First-principles data

* Ti3CPN (P-3m1, #164): r2SCAN C11 389 GPa, C12 105 GPa, C13 151 GPa, C33 405 GPa, C44 185 GPa, C14 -0.3 GPa
* CrB-type GaLu: r2SCAN 5d orbital population per Lu atom (occupied states) 2.0, normalized first moment of the occupied Lu 5d projected density of states about E_F -1.99 eV, 4f orbital population per Lu atom (occupied states) 14, normalized first moment of the occupied Lu 4f projected density of states about E_F -4.93 eV, 4s orbital population per Ga atom (occupied states) 1.0, normalized first moment of the occupied Ga 4s projected density of states about E_F -6.45 eV
* In5RhBa (P4/mmm, #123): r2SCAN imaginary part of the dielectric constant due to interband transitions at 3 eV 11, imaginary part of the dielectric constant due to interband transitions at 5 eV 4.9
* Y6Te3SeS2 (C2/m, #12): r2SCAN+rVV10 imaginary part of the dielectric constant due to interband transitions at 0.5 eV 40, imaginary part of the dielectric constant due to interband transitions at 0.75 eV 32, imaginary part of the dielectric constant due to interband transitions at 1 eV 23, imaginary part of the dielectric constant due to interband transitions at 1.25 eV 11, imaginary part of the dielectric constant due to interband transitions at 1.5 eV 9.4, imaginary part of the dielectric constant due to interband transitions at 2 eV 13
* C24H26Cl14N4Si (C2/m, #12): r2SCAN+rVV10 H–C nearest-neighbor distance 1.08 Å, N–C nearest-neighbor distance 1.34 Å, H–Si nearest-neighbor distance 1.48 Å, C–Cl nearest-neighbor distance 1.77 Å, H–Cl nearest-neighbor distance 2.22 Å
* OsAcRb2O6 (Fm-3m, #225): r2SCAN total DOS at the Fermi energy calculated with SOC 0.43 per eV per atom
* UScK2S4 (P2/m, #10): r2SCAN mean atomic volume 25.1 Å3/atom
* Ag5LaCl8 (I-4, #82): HSE06 theoretical direct gap E_g^dir 3.64 eV, theoretical SOC-corrected band gap 3.39 eV